- amorphous SiO2 of ordinary density, built by bond switching, one NO molecule, at one cell's lowest site, centred 2.8 Å from the nearest atom of the undisturbed glass, closest contact N to O 2.82 Å: r2SCAN on r2SCAN+rVV10 geometries (remark: not checked against measurements; the glass is a bond-switching model; the search can miss sites where the gas takes an electron or reacts) incorporation energy E<sub>inc</sub> (free-gas reference, negative means bound) -0.12 eV